{"formula": "(10-10)-oriented LaCl3 surface", "case": "reaction LaI2* + Cl* + HI(g) → LaI3* + HCl(g) at a top La atom (originally bonded to 8 Cl), 1.96 nm² surface cell", "xc": "RPBE//r2SCAN+rVV10", "remark": "not checked against measurements; a state may be metastable", "reaction energy of the ligand's uptake [eV]": 0.31}
{"formula": "ZrO2(-111) (monoclinic, fluorinated surface, 18.0 F/nm²)", "case": "reaction Zr(OH)2* + F* + H2O(g) → Zr(OH)3* + HF(g) at a top Zr atom (originally bonded to 6 F; already out on the surface, 6.4 Å from its lattice site), after surface restructuring, in a cell of 1.33 nm²", "xc": "RPBE//r2SCAN+rVV10", "remark": "not checked against measurements; a state may be metastable; includes a rearrangement of the surface; the surface has many rebuilt forms, and lower ones may exist; the surface is metastable, as it has a lower form", "reaction energy of the ligand's uptake [eV]": 0.52}
{"formula": "(110)-oriented MgF2 surface", "case": "reaction Mg* + en(g) → Mg(en)* (en = ethylenediamine) at a top Mg atom (originally bonded to 5 F), 1.58 nm² surface cell", "xc": "r2SCAN+rVV10", "remark": "not checked against measurements", "reaction energy of the ligand's uptake [eV]": -2.66}
{"formula": "a-HfOF2", "case": "reaction HfI3* + F* + HI(g) → HfI4* + HF(g) at a top Hf atom (originally bonded to 6 F), 1.39 nm² surface cell", "xc": "RPBE//r2SCAN+rVV10", "remark": "not checked against measurements; a state may be metastable; one site of one small amorphous model", "reaction energy of the ligand's uptake [eV]": 1.27}